We ran DFT-LDA on KNaLiSb [R3m] and found that its computed E<sub>gap</sub> is 0.29 eV.

We ran DSH on monoclinic ordered Ga<sub>0.5</sub>Al<sub>0.5</sub>BN<sub>2</sub> [Pm, No. 6] (biaxially strained by +3% in the (010) plane, cell otherwise fixed) and found that its computed E<sub>gap</sub> is 5.32 eV.